| compound | symmetry | case | theory | remark | highest phonon wavenumber at q = 0 (without LO–TO splitting) [1/cm] | measured |
|---|---|---|---|---|---|---|
| Y2Sc4InN7 | I4mm | - | MACE-MPA-0+D3(BJ) (machine-learned potential) | without LO-TO splitting | 621 | - |
| LaB6 | Pm-3m | - | r2SCAN | without LO-TO splitting | 1257 | highest zone-centre phonon = 1262 cm⁻¹ (single crystal, A1g mode, highest of the Raman-active modes, Raman scattering) |
| InGaAlP3 | Imm2 | - | PET-OMAD-S (machine-learned potential) | without LO-TO splitting | 422 | - |
| anti-K2NiF4-type Ca4As2O | - | - | PBEsol | without LO-TO splitting | 430 | - |
| GeSi4C4Sn | P3m1 | - | GFN1-xTB (tight binding) | without LO-TO splitting | 763 | - |
| Ba2RuSnO6 | P4/mmm | - | MACE-MPA-0 (machine-learned potential) | without LO-TO splitting | 615 | - |
| BaCdBiF | P4/nmm | - | PET-MAD-S 1.6 (machine-learned potential) | without LO-TO splitting | 213 | - |
| Cu2CdZnO4 | P4/mmm | - | PBEsol | without LO-TO splitting | 564 | - |
| Ge3Sn | P3m1 | - | GFN1-xTB (tight binding) | without LO-TO splitting | 242 | - |
| tetragonal FeTe | - | - | r2SCAN+rVV10 | doubtful; without LO-TO splitting | 265 | - |
| rhombohedral LaAlO3 | R-3c | - | PBEsol | without LO-TO splitting | 755 | - |
| Pd4GeSi3 | R3 | - | SevenNet-0 (machine-learned potential) | without LO-TO splitting | 322 | - |
| HfTiZr2O8 | I-42m | - | PBE | without LO-TO splitting | 724 | - |
| YScP2 | P4/mmm | - | PBEsol | without LO-TO splitting | 337 | - |
| InGaSb2 | P3m1 | - | WC | without LO-TO splitting | 208 | - |
| Be2Cd2SeTe3 | C2 | - | r2SCAN | without LO-TO splitting | 463 | - |
| Ge5C3 | P-43m | - | BLYP | without LO-TO splitting | 566 | - |
| 1T-SnSe2 | - | +0.5% [1-100] uniaxial strain | PBE+D3(BJ) | without LO-TO splitting | 240 | - |
| InGa3S4 | P3m1 | - | PET-OMat-S+D3(BJ) (machine-learned potential) | without LO-TO splitting | 343 | - |
| Mg2CdZnO4 | P3m1 | - | PBEsol | without LO-TO splitting | 615 | - |
| HfZrO4 | Pc | ε_biax = +1% in the (010) plane | PBEsol | without LO-TO splitting | 745 | - |
| CaMgZn4As4 | P2/m | ε_biax = -1.2% in the (001) plane | PET-OMAD-S (machine-learned potential) | without LO-TO splitting | 243 | - |
| Sc2ZnO4 | R3m | - | MACE-MPA-0 (machine-learned potential) | without LO-TO splitting | 608 | - |
| ScPS4 | I-4 | - | r2SCAN | doubtful: it relaxed to a cell whose proportions differ from the given one's by over 8%; without LO-TO splitting | 540 | - |